## SnZn₂La₈ in C2/m, 119Sn Mössbauer spectrum
DFT (r2SCAN) results
isomer shift against CaSnO3 or SnO2 (Sn): 1.86 mm/s
quadrupole splitting (Sn): 0.58 mm/s
field gradient Vzz (Sn): -6.84 ×10²¹ V/m²
field gradient's asymmetry (Sn): 0.31

## Sn₂Ga₂Au₇Ca in Cmmm, 119Sn Mössbauer spectrum
DFT (r2SCAN) results
isomer shift against CaSnO3 or SnO2 (Sn): 2.55 mm/s
quadrupole splitting (Sn): -1.23 mm/s
field gradient Vzz (Sn): 13.6 ×10²¹ V/m²
field gradient's asymmetry (Sn): 0.74

## Li₂SnO₆H₆ in P2₁/c, 119Sn Mössbauer spectrum
DFT (r2SCAN) results
isomer shift against CaSnO3 or SnO2 (Sn): 0.06 mm/s
quadrupole splitting (Sn): -0.29 mm/s
field gradient Vzz (Sn): 3.48 ×10²¹ V/m²
field gradient's asymmetry (Sn): 0.36

## SnTaZr in I4/mmm, 119Sn Mössbauer spectrum
DFT (r2SCAN) results
isomer shift against CaSnO3 or SnO2 (Sn): 1.62 mm/s
quadrupole splitting (Sn): 0.25 mm/s
field gradient Vzz (Sn): -3.07 ×10²¹ V/m²
field gradient's asymmetry (Sn): 0.00